Calculated properties

| formula | system | theory | remark | result |
|---|---|---|---|---|
| an O vacancy with added S near the interface of amorphous Al2O3 on bixbyite In2O3(001) | 0.0 Å into the bixbyite In2O3 from interface 1 | r²SCAN | one site in one model; not checked against measurements | energy gain on capture of a free S atom (positive if bound) without change of the charge state 0 5.14 eV; S binding energy (relative to the isolated atom, positive means bound) with the electron chemical potential at the VBM of In2O3 (bixbyite) 2.19 eV; binding energy relative to an isolated S atom with the Fermi level at midgap of bixbyite In2O3 (positive = bound) 3.85 eV; binding energy relative to an isolated S atom with the Fermi level at the conduction band minimum of bixbyite In2O3 (positive = bound) 5.14 eV |
| hydroxylated m-HfO2(-111) slab with 2.3 singly coordinated and 2.3 bridge-bonded OH groups per nm² of surface | surface Hf atom (bonded to 6 O, and to N of the adsorbate; 1.6 Å below the adsorbate-free surface's top heavy atom) beside intact adsorbed (3-aminopropyl)triethoxysilane, at a coverage of 0.76/nm² | r²SCAN ΔSCF on r²SCAN+rVV10 geometries | its lab check passed, but had no case like this; partly dissociated, with a bond stretched by over 18%; a bond of the surface opens; less sure for a transition metal in a compound | binding energy offset of the hafnium 4f7/2 photoemission peak from the substrate's own peak 0.08 eV; initial-state term of ΔEB(Hf 4f7/2) relative to the substrate line 0.00 eV; final-state contribution to the Hf 4f7/2 core-level shift relative to the substrate peak 0.08 eV |